First-principles data

| formula | symmetry | case | theory | remark | top zone-centre optical mode [cm-1] |
|---|---|---|---|---|---|
| Ca<sub>3</sub>Sb<sub>2</sub>S<sub>4</sub>Te<sub>2</sub> | R-3m, No. 166 | -1.5% biaxial strain in the (0001) plane | rVV10 | without LO-TO splitting | 310 |